Calculated properties

According to r²SCAN+D3(BJ), AsP₃Te₆ in Pm, monoclinic (remark: doubtful: the cell and its end members may not have kept one structure) has an energy of mixing from As2Te3 and P2Te3 in the R-3m structure of -4.855 meV/atom.